First-principles data

With DFT (r2SCAN), we obtain for Mn on Ga's site next to interstitial H in wurtzite GaN (P63mc) a binding energy E_b ((Mn_Ga-H_i)•• formed from Mn_Ga• + H_i•, positive means attraction) of -0.04 eV, a binding energy E_b ((Mn_Ga-H_i)• formed from Mn_Ga× + H_i•, positive means attraction) of 0.64 eV and a binding energy E_b ((Mn_Ga-H_i)× formed from Mn_Ga′ + H_i•, positive means attraction) of 1.14 eV.
With r2SCAN with HSE06 band edges, we obtain for La2O2(O2) (C2/m, No. 12) (remark: only lower bounds) a p-type doping limit above the VBM of 0.52 eV.
Calculations on La3AlO6 (110) (Cmc2_1, No. 36) (terminated by O over La and O, from the bulk band edges) with hybrid DFT (HSE06) yield an ionization energy of 5.6 eV.
With DFT (r2SCAN), we obtain for a neutral titanium vacancy in orthorhombic La2Ti2O7 (Cmc2_1, No. 36) (site 4a at 0 0.34 0.46, Ti-rich) a formation energy E_f of 12.9 eV.
With DFT (r2SCAN), we obtain for BaAg3Al2 (100) (Cmcm, No. 63) (terminated by half a layer of BaAg over AgAl) an isotropic surface stress f (tensile positive) of 0.8 N/m.
With r2SCAN with HSE06 band edges, we obtain for hydrogen at an interstitial site in ZnAl2O4 spinel an E(+/−) - E_VBM of 4.50 eV and an E_CBM - E(+/−) of 1.49 eV.
Calculations on paired Co-on-Ga and Ga-on-Co antisites in Zr6CoGa2 (P-62m, No. 189) (charge: 0) with DFT (r2SCAN) yield an energy required to interchange two atoms on nearby lattice sites of 1.09 eV.
With r2SCAN with HSE06 band edges, we obtain for B on C's site in T2-MgAl2C2 (P-3m1) an E(+/0) - E_VBM of 0.36 eV, an E_CBM - E(+/0) of 2.13 eV, an E(0/−) - E_VBM of 0.66 eV and an E_CBM - E(0/−) of 1.84 eV.
With DFT (r2SCAN), we obtain for MgZrPt2 (100) (Fm-3m, No. 225) (terminated by half a layer of Pt over MgZr) a surface energy of 1.9 J/m^2.
With r2SCAN+rVV10 with HSE06 band edges, we obtain for nickel at the copper position in BiCuO2 (P2_1/m, No. 11) an E(+/0) - E_VBM of 0.92 eV, an E_CBM - E(+/0) of 0.91 eV, an E(0/−) - E_VBM of 1.74 eV and an E_CBM - E(0/−) of 0.09 eV.
Calculations on a zinc vacancy in ordered Mg0.25Zn0.75Se (P-43m, No. 215) with r2SCAN with HSE06 band edges yield a ZPL energy for electron capture by the -1 charge state of 1.37 eV, a Franck-Condon shift d_FC for capture of an electron by a center of charge -1 of 0.45 eV, a ⟨ħω⟩ (e⁻ capture, initial q = -1) of 22 meV, a lower-bound estimate of the Huang–Rhys parameter S for electron trapping in charge state -1 of 20.1, a configuration-coordinate crossing-point barrier for electron capture by the -1 charge state of 0.47 eV and a photoluminescence peak energy for radiative recombination of a conduction-band electron with the defect in charge state -1 of 0.92 eV.
Calculations on a self-trapped electron polaron in CoSbS3 (Pnma, No. 62) with DFT (r2SCAN) (remark: no self-trapped carrier was found) yield an E_ST of 0.00 eV.